According to MACE-MPA-0 (machine-learned potential), RhCu5 (space group P2/m) has a lowest optical phonon at the zone centre (negative if imaginary) of 82.61 cm⁻¹.